Simulation summary

## HfNi$_2$Si$_2$ in I4/mmm, Ga dopant on a Si site (GaSi), sublattice concentration 1/10
PBEsol results
lattice parameter along the a axis: 3.722 Å
length of lattice vector c: 9.636 Å
⟨d$_{NN}$⟩ (dopant site, 5-fold coordination): 2.320 Å
relative variation of the volume per atom: 0.845 %

## GaAl$_5$AsP$_5$ in Pmm2
PBE0 results
theoretical E$_g$: 2.86 eV

## (11$\bar{2}$0)-oriented Li$_2$Zn surface in R3m, 10.0 Å thin film
PBE+D4 results
theoretical E$_g$: 0.00 eV

## ZnO in F-43m, (110) surface, 9.7 Å film
LDA results
ionization potential (IP): 6.26 eV
expt.: ZnO (P63mc): ionisation energy 7.4 eV

## Ti2CN in P4/mmm, (110) surface, 8.5 Å film
LDA results
density of electronic states g(E) within roughly 0.2 eV on either side of the Fermi level: 0.248 states/eV per atom

## (110)-oriented rock-salt magnesium sulfide surface in Fm$\bar{3}$m, 3.7 Å thin film
PBEsol results
ionization potential (IP): 5.44 eV

## (110)-oriented cubic cesium iodide surface, 13.2 Å thin film
r2SCAN results
ionization potential (IP): 5.20 eV
expt.: CsI (Pm-3m): ionisation energy 6.4 eV (photoemission threshold)

## ThIrCd in P$\bar{6}$2m
TPSS results
remark: doubtful: it includes the strain energy of another functional's geometry
formation energy from the elements: -0.58 eV atom⁻¹

## Sc3Al2N5 in R-3m, neutral Al vacancy, 40-atom cell
PBE results
remark: doubtful: the moment doesn't fit the electron count, so bands are partly filled on this k-mesh
total spin magnetic moment of the cell: 1.774 Bohr magnetons
largest single-site spin moment (m$_{max}$): 0.223 Bohr magnetons

## AlB$_2$P$_3$ in P3m1, Pb dopant on an Al site (PbAl), sublattice concentration 1/4
rSCAN results
remark: doubtful: it includes the strain energy of another functional's geometry
ΔE$_{sub}$: 3.76 eV

## Ba$_2$ReGeO$_6$ in P$\bar{3}$m1
PBEsol results
remark: doubtful: the cell and its end members may not have kept one structure
BaReO$_3$–BaGeO$_3$ mixing energy (P63/mmc endmembers as reference): 84.08 meV/atom

## (100)-oriented Ba$_2$Ni$_5$Ge$_4$ surface in C2/m, 16.2 Å thin film
PBEsol results
work function: 3.02 eV

## (001)-oriented AgZr$_2$ surface in I4/mmm, 18.2 Å thin film
PBE results
work function: 3.72 eV

## TaNbC2 in P4/mmm
MACE-MPA-0 (machine-learned potential) results
remark: without LO-TO splitting
top zone-centre optical mode: 538 cm-1

## Al2ScGaO6 in Cm
BLYP results
remark: doubtful: it includes the strain energy of another functional's geometry
AlGaO$_3$–AlScO$_3$ mixing energy (C2/m endmembers as reference): 46.52 meV/atom

## sodium yttrium sulfide (NaYS$_2$) in R$\bar{3}$m, (11$\bar{2}$0) facet, 8.0 Å thin film
optB88-vdW results
ionization potential (IP): 5.29 eV

## (110)-oriented ZB indium phosphide surface, 10.5 Å thin film
PBEsol results
theoretical minimum direct band gap: 1.014 eV
expt.: bulk InP (F-43m): band gap 1.41 eV

## Ti$_2$N$_2$ClBr, neutral Cl-on-Br antisite defect (ClBr) in a sheet, 24-atom supercell
PBEsol results
remark: doubtful
ionization potential (IP): 6.17 eV

## GST124 (GeSb$_2$Te$_4$) in R$\bar{3}$m, Li dopant on a Ge site (LiGe), sublattice concentration 1/4
r2SCAN results
ΔE$_{sub}$: -1.42 eV

## Rb2MnTe2 in C2/c, neutral Mn vacancy, 30-atom cell, from the pure elements
RPBE results
remark: doubtful: it includes the strain energy of another functional's geometry
defect formation energy: 1.38 eV

## Sn$_3$Ge$_3$C$_2$ in R3m
PBEsol results
volume: 21.0 Å³/atom

## TiVO$_4$ in P$\bar{4}$2$_1$m
SevenNet-l3i5 (machine-learned potential) results
single-crystal elastic constant C44: 69.90 GPa

## geikielite (MgTiO3) in R-3, (0001) surface, 13.9 Å film
rigid-ion Morse (force field) results
surface energy γ: 1.09 J/m2

## MgZn$_3$O$_4$ in R$\bar{3}$m, N dopant on an O site (NO) (next to 6 Zn), sublattice concentration 1/16
r2SCAN results
remark: doubtful
total spin magnetic moment of the cell: 1 Bohr magnetons
largest single-site spin moment (m$_{max}$): 0.438 Bohr magnetons